Crystal & Case & Theory & Remark & Result \\
\hline
clean C54-TiSi2(001) surface & reaction C6H6N* + H2O → aniline + OH* at a full inhibitor layer of aniline (bound by aniline → C6H6N* + H*; 4.5 per nm²), in-plane cell area 1.57 nm², pressure of the gas 10 Pa & transition-state theory on optB88-vdW//r2SCAN+rVV10 & r2SCAN+rVV10 missed its lab check on layers' densities and losses; the slab has a lower form & Arrhenius activation energy for desorption of the gaseous product at 250 °C 1.60 eV; log10(k_des/s⁻¹) of the gaseous product at 250 °C 2.9 \\
amorphous SiO2 with 4.1 OH per nm² & reaction O-H* + Ru(EtCp)2 → O-Ru(EtCp)* + EtCpH (Ru(EtCp)2 = bis(ethylcyclopentadienyl)ruthenium) at a full inhibitor layer of (dimethylamino)dimethyl(octyl)silane (bound by SiMe2(nOct)(NMe2) + H* → SiC10H23* + C2H7N; 2.8 per nm²), less one molecule per cell,, 1.45 nm² cell, gas at 10 Pa & transition-state theory on r2SCAN+rVV10 & not checked against measurements; one patch of a glass that a learned potential made; the reference layer relaxed to a lower form; the separated products may be too high; the slab has a lower form; with estimated vibrations & Arrhenius activation energy for desorption of the gaseous product at 250 °C 1.00 eV; log10 A (s⁻¹) for desorption of the gaseous product at 250 °C 20.5; log10(k_des/s⁻¹) of the gaseous product at 250 °C 10.9 \\
a-HfO2 slab with 6.7 surface OH per nm² & reaction O-H* + Hf(OiPr)4 → O-Hf(OiPr)3* + iPrOH (Hf(OiPr)4 = tetraisopropoxohafnium), in-plane cell area 2.39 nm², pressure of the gas 10 Pa & transition-state theory on ωB97M-V//r2SCAN+rVV10 & not checked against measurements; one patch of a glass that a learned potential made & Arrhenius activation energy for desorption of the gaseous product at 250 °C 0.83 eV; log10(k_des/s⁻¹) of the gaseous product at 250 °C 9.4 \\
bare Mo(110) surface & reaction CHO2* + H2 → HCOOH + H* at a full inhibitor layer of HCOOH (bound by HCOOH → CHO2* + ½ H2; 7.2 per nm²), in-plane cell area 1.54 nm², pressure of the gas 10 Pa & transition-state theory on optB88-vdW//r2SCAN+rVV10 & r2SCAN+rVV10 missed its lab check on layers' densities and losses & Arrhenius activation energy for desorption of the gaseous product at 250 °C 1.07 eV; log10(k_des/s⁻¹) of the gaseous product at 250 °C 6.7 \\
amorphous Si3N4 with surface densities of 4.3 NH2 and 4.3 NH per nm² & reaction [C2H3O2]* + MoCp2H2 → H* + [C2H3O2]MoH(C5H5)2 (MoCp2H2 = bis(cyclopentadienyl)dihydridomolybdenum) at a full inhibitor layer of acetic acid (bound by AcOH + NH2* → C2H3O2* + NH3; 4.3 per nm²), less one molecule per cell,, in-plane cell area 1.16 nm², pressure of the gas 10 Pa & transition-state theory on r2SCAN+rVV10 & not checked against measurements; its edge-sharing tetrahedra may be unusually reactive; one patch of a glass that a learned potential made; the slab has a lower form; with estimated vibrations & Arrhenius activation energy for desorption of the gaseous product at 250 °C 1.08 eV; log10 A (s⁻¹) for desorption of the gaseous product at 250 °C 19.6; log10(k_des/s⁻¹) of the gaseous product at 250 °C 9.2 \\
TiN (100), bare & reaction C2H2N3* + H2 → triazole + H* at a full inhibitor layer of 1,2,4-triazole (bound by triazole → C2H2N3* + ½ H2; 5.6 per nm²), in-plane cell area 1.78 nm², pressure of the gas 10 Pa & transition-state theory on optB88-vdW//r2SCAN+rVV10 & r2SCAN+rVV10 missed its lab check on layers' densities and losses & Arrhenius activation energy for desorption of the gaseous product at 250 °C 1.12 eV; log10(k_des/s⁻¹) of the gaseous product at 250 °C 7.6 \\
bare Ru(0001) & reaction C8H10N* + H2O → PhNMe2 + OH* at a full inhibitor layer of N,N-dimethylaniline (bound by PhNMe2 → C8H10N* + ½ H2; 1.9 per nm²), 1.57 nm² cell, gas at 10 Pa & transition-state theory on r2SCAN+rVV10 & this method missed its lab check on layers' densities and losses & Arrhenius activation energy for desorption of the gaseous product at 250 °C 2.13 eV; log10 A (s⁻¹) for desorption of the gaseous product at 250 °C 20.8; log10(k_des/s⁻¹) of the gaseous product at 250 °C 0.2 \\
hydroxylated wz-ZnO(0001) slab with a bridging OH surface density of 5.6 nm⁻² & reaction O-H* + RuCp2 → O-Ru(C5H5)* + CpH (RuCp2 = bis(cyclopentadienyl)ruthenium), in-plane cell area 1.08 nm², pressure of the gas 10 Pa & transition-state theory on r2SCAN+rVV10 & not checked against measurements; the polar slab has an unscreened field & Arrhenius activation energy for desorption of the gaseous product at 250 °C 0.90 eV; log10 A (s⁻¹) for desorption of the gaseous product at 250 °C 18.3; log10(k_des/s⁻¹) of the gaseous product at 250 °C 9.6 \\
bare Cu(111) surface & reaction [C6H6N]* + SiH(NMe2)3 → NMe2* + [C6H6N]SiH(NMe2)2 (SiH(NMe2)3 = tris(dimethylamino)silane) at a full inhibitor layer of aniline (bound by aniline → C6H6N* + ½ H2; 5.4 per nm²), in-plane cell area 1.48 nm², pressure of the gas 10 Pa & transition-state theory on r2SCAN+rVV10 & not checked against measurements; a surface atom is drawn up, over an unknown barrier; with estimated vibrations & Arrhenius activation energy for desorption of the gaseous product at 250 °C 0.70 eV; log10 A (s⁻¹) for desorption of the gaseous product at 250 °C 18.3; log10(k_des/s⁻¹) of the gaseous product at 250 °C 11.6 \\
amorphous MoO3 with 4.1 OH per nm² (a model of molybdenum's native oxide) & reaction O-H* + Ru(EtCp)2 → O-Ru(EtCp)* + EtCpH (Ru(EtCp)2 = bis(ethylcyclopentadienyl)ruthenium) at a full inhibitor layer of acetic acid (bound by AcOH + OH* → C2H3O2* + H2O; 4.1 per nm²), less one molecule per cell,, 1.46 nm² cell, gas at 10 Pa & transition-state theory on r2SCAN+rVV10 & not checked against measurements; one patch of a glass that a learned potential made; the reference layer relaxed to a lower form; with estimated vibrations & Arrhenius activation energy for desorption of the gaseous product at 250 °C 1.43 eV; log10 A (s⁻¹) for desorption of the gaseous product at 250 °C 18.7; log10(k_des/s⁻¹) of the gaseous product at 250 °C 4.9 \\
Co native oxide surface model: wurtzite CoO(0001), 5.7 OH/nm², all bridging & reaction [C4H9O3P]H* + Hf(NMe2)4 → [C4H9O3P]Hf(NMe2)3* + HNMe2 (Hf(NMe2)4 = tetrakis(dimethylamido)hafnium) at a full inhibitor layer of butylphosphonic acid (bound by BuPO3H2 → PC4H10O3* + H*; 2.8 per nm²), in-plane cell area 1.40 nm², pressure of the gas 10 Pa & transition-state theory on HSE06-D3(BJ)//r2SCAN+rVV10 & not checked against measurements; a chelated product may be lower; a surface atom is drawn up, over an unknown barrier; an upper limit; with estimated vibrations & Arrhenius activation energy for desorption of the gaseous product at 250 °C 0.57 eV; log10(k_des/s⁻¹) of the gaseous product at 250 °C 11.3 \\
a-InGaZnO4 slab with 6.9 surface OH per nm² & reaction Ru(PhEt)(Et-chd) → Ru(PhEt)* + Et-chd (Ru(PhEt)(Et-chd) = (1-ethyl-1,4-cyclohexadiene)(ethylbenzene)ruthenium), in-plane cell area 1.16 nm², pressure of the gas 10 Pa & transition-state theory on r2SCAN+rVV10 & not checked against measurements; one patch of a glass that a learned potential made; the slab has a lower form; with estimated vibrations & Arrhenius activation energy for desorption of the gaseous product at 250 °C 0.77 eV; log10 A (s⁻¹) for desorption of the gaseous product at 250 °C 14.4; log10(k_des/s⁻¹) of the gaseous product at 250 °C 7.0 \\